Within HSE06, BBrEu$_{2}$N$_{2}$ [R-3m] is found to have a calculated least direct gap of 1.79 eV.
C$_{10}$H$_{10}$F$_{6}$N$_{2}$O$_{4}$ [P2$_{1}$/c] was studied in r2SCAN+rVV10, where its volume equals 10.0 Å³ per atom.
Within r2SCAN+U, FePaSi2O8 [I-4m2] is found to have a nearest neighbours (Si–O) of 1.62 Å, a nearest neighbours (Fe–O) of 2.13 Å and a nearest neighbours (Pa–O) of 2.17 Å.
Hf$_{4}$Ti$_{3}$ [P6$_{3}$/m] was studied in r²SCAN, where its interband ε2 (3 eV) equals 17 and its interband ε2 (5 eV) equals 8.1.
Within r2SCAN+rVV10, La$_{4}$SbSe$_{2}$Sn [P2/m] is found to have an elastic constant (C44) of 49.9 GPa, an elastic constant (C55) of 50.1 GPa, an elastic constant (C66) of 37.6 GPa, an elastic constant (C15) of -22.6 GPa, an elastic constant (C25) of 18.9 GPa and an elastic constant (C35) of 0.9 GPa.
Within r2SCAN+U, Ba$_{4}$O$_{10}$Pu$_{3}$ [C2/m] is found to have a largest spin moment within a sphere of 3.55 μB.
Within r2SCAN+U+rVV10, KSrCoCl5 [C2/c] is found to have a calculated least direct gap of 3.74 eV.
Hf$_{5}$Rh$_{4}$Ru [P4/mmm] was studied in r²SCAN, where its bulk modulus equals 194 GPa.
SrIrAuGa2 [P4/nmm] was studied in r²SCAN, where its width of hyperbolic range equals 0.00 eV and its mean interband ε2 from 800 to 2500 nm equals 40.
tetragonal Ta-Cr-Fe compound Ta2CrFe [P4/mmm] was studied in r²SCAN, where its volume equals 14.3 Å³ per atom.
AgPd$_{3}$Sb$_{4}$Sr$_{2}$ [P-4m2] was studied in r²SCAN, where its volume equals 24.0 Å³ per atom.
Within r²SCAN, Sc$_{3}$Ti [P6$_{3}$/mmc] is found to have an interband ε2 (3 eV) of 11 and an interband ε2 (5 eV) of 4.0.
MgNiPt$_{6}$ [P4/mmm] was studied in r²SCAN, where its density equals 17.6 g/cm³.
Within r2SCAN+rVV10, C$_{7}$H$_{8}$S$_{3}$ [P2$_{1}$2$_{1}$2$_{1}$] is found to have an electrons per atom (filled shells, C 2p) of 3.2, an electrons per atom (filled shells, H 1s) of 0.7, a band centre from the valence band top (filled shells, H 1s) of -5.80 eV, an electrons per atom (filled shells, S 3p) of 4.0 and a band centre from the valence band top (filled shells, S 3p) of -3.09 eV.
Within r²SCAN, B$_{2}$Co$_{7}$La$_{3}$ [C2/m] is found to have a mean Bader basin volume (La) of 19.2 Å³, a mean Bader basin volume (Co) of 13.6 Å³ and a mean Bader basin volume (B) of 8.7 Å³.
Within r²SCAN, AgAl$_{3}$Sr [I4mm] is found to have a states at the Fermi level of 0.34 per eV per atom.